scalar-relativistic MP2 run on isolated neutral Cl–Sc diatomic system, lowest electronic state found, unrestricted calculation (remark: unlike r2SCAN's) finished: difference between the numbers of majority- and minority-spin electrons at 1 Å = 0.00, difference between the numbers of majority- and minority-spin electrons at 1.1 Å = 0.00, difference between the numbers of majority- and minority-spin electrons at 1.2 Å = 0.00, difference between the numbers of majority- and minority-spin electrons at 2 Å = 0.00
r2SCAN-D4//rev-vdW-DF2 run on solid Zr(C17H33N2Si2)(Me) (C17H33N2Si2 has SMILES CC(C)(C)[N-][Si](C)(C)c1cc[c-]([Si](C)(C)[N-]C(C)(C)C)c1), P21/c molecular crystal with 4 formula units in the primitive unit cell (remark: the same calculation in rev-vdW-DF2 missed its lab check on differences between like compounds) finished: static sublimation energy without vibrational contributions = 106.4 kJ/mol, Δ_subH at 298 K (approximated by static Δ_subE − 2RT) = 101.4 kJ/mol, D4 London dispersion contribution to the sublimation energy (no vibrations) = 78.6 kJ/mol
LAK on r2SCAN geometries run on β-Ga2O3 (C2/m) with Ge on 8.33% of the Ga sites (3.2×10²¹ cm⁻³), periodic array of neutral dopants, site beside 4 O, at the undoped r2SCAN lattice, site symmetry m, no spin-orbit coupling (remark: not checked against measurements; another form is close in energy, and other methods may prefer it; the Fermi level is uncertain) finished: electron Fermi energy referenced to the conduction band edge = 1.828 eV
ωB97X-D3(BJ) run on pre-reaction complex of the gas-phase ligand exchange HfI4 + SiH3N(CH3)2 → Hf(N(CH3)2)I3 + SiH3I, S = 0 finished: distance between the Hf and I atoms whose bond is broken in the reaction = 2.70 angstrom, Mayer bond order of the Hf–I bond broken in the reaction = 1.09, distance between the Si and N atoms whose bond is broken in the reaction = 1.81 angstrom, Mayer bond order of the Si–N bond broken in the reaction = 0.82, r(Hf–N) for the bond made in the reaction = 2.44 angstrom, Mayer bond order of the Hf–N bond formed in the reaction = 0.36
r2SCAN ΔSCF on r2SCAN+rVV10 geometries run on bare TiN(100), surface Ti atom (bonded to 5 N, and to O of the adsorbate; 0.2 Å above the adsorbate-free surface's top heavy atom) beside the adsorbed product of the step MoO2Cl2 → MoO2Cl* + Cl*, coverage 0.86 per nm² (remark: its lab check passed, but had no case like this; the product may have lower forms) finished: XPS chemical shift of Ti 2p3/2 from the substrate component = 0.64 eV, ΔBE_initial(Ti 2p3/2) vs. substrate peak = 0.51 eV, Ti 2p3/2 final-state shift vs. the substrate line = 0.13 eV
a mean-field microkinetic model on optB88-vdW//rev-vdW-DF2 (worse than guessing on published processes) run on NiSi thermal ALD (Ni(TMEDA)Cl2 → SiH3CH3) on Ni/Si-terminated NiSi(111), doses: 10 Pa for 2 s then 100 Pa for 10 s, with 5 s purges, tmeda: tetramethylethylenediamine (remark: this model missed its lab check; growth from the precursor alone may be false; the model has no sink for the precursor's carbon, so any that stays limits growth; some by-products' volatility is assumed; no growth of NiSi, with solid C favoured; that may be false, as this functional puts deposition too far uphill; not yet steady) finished: net Ni GPC at 200 °C = 0.049 atoms/nm², net Si GPC at 200 °C = 0.00 atoms/nm²
HSE06//r2SCAN+rVV10 run on β-Si3N4(0001) (6.0 NH2 nm⁻², 6.0 NH nm⁻²) covered with 4.0 nm⁻² of adsorbed HF, reaction HF(g) → HF(surface, split or whole), A = 1.50 nm² per surface cell (remark: not checked against measurements) finished: mean ΔE_rxn from zero up to this coverage = -1.04 eV, coverage-averaged reaction energy, 2.7 nm⁻² → this coverage = -1.02 eV
scalar-relativistic ωB97M-V run on isolated neutral He–Ne diatomic system, lowest-energy state found, with respect to the isolated atoms (remark: the same calculation in r2SCAN missed its lab check on noble gases' repulsion below 80 eV) finished: energy relative to the separated atoms at R = 0.6 Å = 43.66 eV, energy relative to the separated atoms at R = 0.7 Å = 31.51 eV, energy relative to the separated atoms at R = 0.8 Å = 22.35 eV, energy relative to the separated atoms at R = 0.9 Å = 15.34 eV, energy relative to the separated atoms at R = 1 Å = 10.29 eV, energy relative to the separated atoms at R = 1.1 Å = 6.810 eV
RPBE//rev-vdW-DF2 run on dissociation of adsorbed AlH(CH3)Cl into adsorbed AlH(CH3) and Cl on the Al/Sc-terminated Al3Sc(111) surface (remark: this method puts whole depositions too far uphill) finished: reaction energy for separately adsorbed reactants and products = -0.25 eV
HSE06 ΔSCF on r2SCAN geometries run on non-crystalline InGaZnO4, O atom (neighbours In at 2.09 Å (which has 5 O), In at 2.10 Å (5 O), In at 2.14 Å (5 O); 2.63 Å from the defect) at an O vacancy (charge +2; the missing O was bonded to 2 In and 2 Zn; nearest metals Zn at 2.2 Å, In at 2.4 Å, In at 2.4 Å, Ga at 3.0 Å and Zn at 3.5 Å) (remark: not checked against measurements; a learned potential made the glass; includes a lasting rearrangement of the glass; without the cell's charged background, about 0.2 eV higher per unit of positive charge) finished: O 1s core-level binding energy shift relative to the O average in the defect-free film = -0.02 eV
LDA run on wurtzite-type AlN with scandium substituted on 41.7% of the cation sites, (0001) epitaxial film, biaxial strain of -2%, alloy modelled by one Al28Sc20N48 SQS, spatially uniform P reversal passing through hexagonal BN-like layers finished: spontaneous polarisation along c, taken as half the switched charge = 113.8 μC/cm²
r2SCAN on r2SCAN+rVV10 geometries run on organosilicate glass (SiCOH) with CH3/Si = 2/3 (Si27C18O45H54 model), reaction Si-CH3 + HCl → Si-Cl + CH4 of one molecule with one Si-CH3 bond, attack at the Si of one SiO3C1 unit, 1.84 Å bond taken as typical, leaving C attached to 3 H and 1 Si at 111°, 111° and 111° to this bond (remark: the same calculation in r2SCAN+rVV10 missed its lab check on reaction energies; the glass is a bond-switching model) finished: ΔEr (free gas + empty glass → reacted glass + free gaseous byproduct, < 0 if favorable) = -1.08 eV
transition-state theory on ωB97M-V//r2SCAN+rVV10 run on amorphous HfO2 film surface with an areal OH density of 6.7/nm², reaction O-H* + Hf(OtBu)4 → O-Hf(OtBu)3* + tBuOH (Hf(OtBu)4 = tetrakis(tert-butoxo)hafnium) at a full inhibitor layer of trimethoxy(propyl)silane (bound by Si(nPr)(OMe)3 + H* → SiC5H13O2* + CH4O; 2.5 per nm²), less one molecule per cell,, 1.19 nm² periodic slab, gas held at 10 Pa (remark: not checked against measurements; crowded by its periodic images; from a constrained structure, not a true saddle; one patch of a glass that a learned potential made; the top may be a constrained point on the way into the layer; with estimated vibrations) finished: common logarithm of the net per-site reaction rate in s⁻¹ at 150 °C, competition from other reactions ignored = -5.0, common logarithm of the net per-site reaction rate in s⁻¹ at 250 °C, competition from other reactions ignored = -5.7, common logarithm of the net per-site reaction rate in s⁻¹ at 350 °C, competition from other reactions ignored = -6.1
ωB97M-V//ωB97X-D3(BJ) run on loss of CO from RuH2(CO)4 to give RuH2(CO)3 in the gas phase (remark: not checked against measurements) finished: bond dissociation energy (BDE) at 0 K = 1.51 eV
r²SCAN run on O interstitial in an amorphous Ga-Zn mixed oxide (Ga:Zn = 1:1 by moles of metal), charge 0, as a peroxide ion, with O bonded to Zn at 2.02 Å, Ga at 2.04 Å, Zn at 2.25 Å, and O bonded to Zn at 1.99 Å, Zn at 2.02 Å (remark: a learned potential made the glass) finished: d_O–O = 1.495 angstrom, highest harmonic wavenumber of the defect with the host atoms frozen = 846 cm^-1, mean Bader charge on those oxygen atoms = -0.72 e
scalar-relativistic CCSD(T) run on an isolated pair of neutral As and Os atoms, lowest electronic state found, classical scattering by the repulsive part of the potential, by centre-of-mass energy (remark: not checked against measurements) finished: diffusion cross section at 100 eV = 4.71 Å², diffusion cross section at 300 eV = 3.06 Å², diffusion cross section at 1000 eV = 1.73 Å²